{"compound": "ZnPt", "space_group": "P4/nmm, tetragonal", "method": "DFT (r2SCAN)", "formation energy [eV/atom]": -0.38}
{"compound": "TaTiN2", "space_group": "P31m", "method": "hybrid DFT (HSE06)", "formation energy [eV/atom]": -1.42}
{"compound": "TaLi3SSe3", "space_group": "R3m, rhombohedral", "method": "PET-MAD-S 1.6+D3(BJ) (machine-learned potential)", "formation energy [eV/atom]": -1.20}
{"compound": "Zn5MgS3Se3", "space_group": "P3m1, trigonal", "method": "hybrid DFT (HSE06)", "formation energy [eV/atom]": -1.01}
{"compound": "BaSeS", "space_group": "Cmcm, orthorhombic", "method": "r2SCAN+D3(BJ)", "formation energy [eV/atom]": -1.66}
{"compound": "AlRhBr6", "space_group": "C2, monoclinic", "method": "SevenNet-0+D3(BJ) (machine-learned potential)", "formation energy [eV/atom]": -1.01}
{"compound": "LuGaNb2O8", "space_group": "Cm", "method": "SevenNet-l3i5 (machine-learned potential)", "formation energy [eV/atom]": -2.64}
{"compound": "TaMoW6", "space_group": "Cmmm", "method": "DFT (LDA)", "remark": "doubtful: it includes the strain energy of another functional's geometry", "formation energy [eV/atom]": -0.03}
{"compound": "ZrTiMo2Si2", "space_group": "P4mm", "method": "hybrid DFT (HSE06)", "formation energy [eV/atom]": -0.61}
{"compound": "Ga2LaMg", "space_group": "P4/mmm, tetragonal", "method": "DFT (PBEsol)", "formation energy [eV/atom]": -0.40}
{"compound": "Pt3MgO6", "space_group": "Cmmm", "method": "DFT (r2SCAN)", "formation energy [eV/atom]": -1.13}
{"compound": "Nb2TiZrSi2", "space_group": "P4mm, tetragonal", "method": "revTPSS", "formation energy [eV/atom]": -0.70}
{"compound": "MoWTiTa", "space_group": "F-43m, cubic", "method": "hybrid DFT (HSE06)", "remark": "doubtful: it includes the strain energy of another functional's geometry", "formation energy [eV/atom]": -0.01}
{"compound": "TaAgAl", "space_group": "P4/nmm", "method": "r2SCAN+SOC", "formation energy [eV/atom]": -0.07}
{"compound": "Ga6NP5", "space_group": "Pmm2, orthorhombic", "method": "DFT (PBEsol)", "formation energy [eV/atom]": -0.35}
{"compound": "Zn4Te3Se", "space_group": "P-43m, cubic", "method": "PET-MAD-S 1.6 (machine-learned potential)", "formation energy [eV/atom]": -0.65}